Calculated properties

a single Ni adatom at a B step (with a triangular microfacet) of Ru(0001) was studied in GGA-PBEsol, where its energy at the lower step edge relative to the terrace equals -0.610 eV.

Within HSE06 on r²SCAN geometries, an In atom (bonded to 6 O; 3.71 Å from the defect) at interstitial H (charge -1; as H on metal; nearest metals Zn at 1.7 Å, In at 1.9 Å, In at 2.7 Å, In at 3.3 Å and Ga at 3.3 Å) in a-In–Ga–Zn–O with cation ratio In:Ga:Zn = 5:1:3 (remark: such values missed their lab check, which had only other elements; a learned potential made the glass; usually not the lowest form at this charge) is found to have a QCC C_Q for In-115 of 62 MHz.

Within RPBE//rev-vdW-DF2, the reaction Sc(N(CH3)2)* → Sc* + N(CH3)2* on Sc/Si-terminated ScSi(010) (axes c < a < b) (remark: this method puts whole depositions too far uphill) is found to have an energy of reaction with all species adsorbed separately of 0.81 eV.

Within HSE06 on r²SCAN+rVV10 geometries, a nonpolar o-phase (Pbcn) ZrO2 (010) film with 6 layers of metal ions and vacuum on both sides (Miller indices referred to a 5.0 × 5.6 × 5.2 Å cell, 1 H2O adsorbed per 26 Å² surface cell on each side) (remark: the same calculation in r2SCAN+rVV10 missed its lab check; the Pbcn crystal isn't quite a minimum; it may have no barrier to the lower form; only metastable) is found to have a surface energy (mean of both faces, relative to the crystal and free H2O at 0 K) of 0.51 J m⁻².

Within r²SCAN ΔSCF, the metal atom (of those within 4 Å) whose 1s level changes most at an O vacancy (charge +2) in amorphous Ga-Zn mixed oxide with a molar Ga-to-Zn ratio of 1:5 (remark: not checked against measurements; a learned potential made the glass; without the cell's charged background, about 0.2 eV higher per unit of positive charge; some sites include a lasting rearrangement of the glass) is found to have a Zn 2p core-level shift (CLS) averaged over the 18 sites with 3 O as bonded neighbours and referenced to the mean Zn binding energy in the defect-free film of 0.97 eV and a Zn 2p core-level shift (CLS) averaged over the 5 sites with 4 O as bonded neighbours and referenced to the mean Zn binding energy in the defect-free film of 0.38 eV.

Within rev-vdW-DF2, the reaction 5 MoI4(g) + 3 SiHCl3(g) + 3 H2(g) → Mo5Si3(s) + 10 I2(g) + 9 HCl(g) (remark: this method missed its lab check, putting depositions too far uphill) is found to have a ΔE_elec of reaction of 8.49 eV, a reaction free energy ΔG(T = 200 °C, pi = 1 bar for each gas) of 4.04 eV, a reaction free energy ΔG(T = 300 °C, pi = 1 bar for each gas) of 3.16 eV and a reaction free energy ΔG(T = 400 °C, pi = 1 bar for each gas) of 2.30 eV.

A gain peak (mostly the symmetric C-H stretch of CH3 bonded to N) in the infrared difference spectrum (after less before, reacting groups only, field normal to the surface, 20 cm-1 line width) of the step O-H* + (O)2Hf(NEtMe)2* → (O)3Hf(NEtMe)* + HNEtMe (earlier: Hf(NEtMe)4 binds at O-H and loses NEtMe as HNEtMe, then the grafted group loses NEtMe as HNEtMe to another O-H) on amorphous SiO2 surface carrying 4.1 × 10¹⁴ OH/cm² (computational cell 1.5 nm² in area) was studied in r²SCAN+rVV10 (remark: not checked against measurements; one small patch, and a learned potential made the glass; the product may have lower forms), where its IR intensity gain per cell, expressed as a single line of equal peak height equals 36 km/mol.

Within r²SCAN+rVV10, (010)-oriented NiSi (Pnma axes, b shortest) with 21.3 fluorine atoms per square nanometer adsorbed on its previously bare surface (periodic surface cell, 1.13 nm² in area) (remark: a rebuilt layer, which a real surface needn't reach; the starting surface has a lower form) is found to have a ⟨q_Bader⟩ before modification, lifted surface Si bonded to 4 added F of 0.29 e and a mean Bader charge after the modification, lifted surface Si bonded to 4 F of the added atoms of 3.40 e.

1T-PtSe2 monolayer, free-standing, with adjacent upper-face and lower-face Se vacancies at minimum separation and one Nb atom was studied in RPBE on r²SCAN+rVV10 geometries (remark: the same calculation in r2SCAN+rVV10 missed its lab check; may not be converged), where its saddle-point energy for permeation relative to the free atom equals -5.06 eV.

Within HISS, an Al vacancy near the interface of Si3N4 on polar Al0.25Ga0.75N surfaces (depth 3.2 Å into Al0.25Ga0.75N from interface 1 (metal-face Al0.25Ga0.75N(0001)/Si3N4 interface), bonded to 4 N) (remark: one site in one model; the defect moves or rebonds away from this site; a broken-symmetry spin state; the same calculation in HSE06 missed its lab check) is found to have a U_eff = E(q+1) + E(q−1) − 2E(q) at q = 0 of 0.38 eV.

the first intermediate in the aqueous cleavage of the Si-N bond of Si(NH2)(OH)2-N(SiH3)2 (a cluster model of silicon nitride) by HF with HCl (3 further explicit waters, etchant at 1 mol/L, its parts already together, associative path; at this point: adduct) was studied in B3LYP-D4/C-PCM, where its Si–N distance to the leaving group equals 1.744 Å, its Si–F bond distance (new bond) equals 1.723 Å and its ∠(new ligand–central atom–leaving group) equals 93 °.

Within HSE06 on r²SCAN geometries, an O atom (bonded to 2 Ga and 1 Zn; 2.94 Å from the defect) at an O vacancy holding two H (charge 0; as two H on metals; the missing O was bonded to 3 Ga; nearest metals Ga at 1.8 Å, Ga at 2.1 Å, Ga at 2.2 Å, Ga at 3.1 Å and Zn at 3.4 Å) in amorphous Ga-Zn mixed oxide with a molar Ga-to-Zn ratio of 5:1 (remark: such values missed their lab check; a learned potential made the glass) is found to have an oxygen-17 quadrupolar coupling C_Q of 4.69 MHz.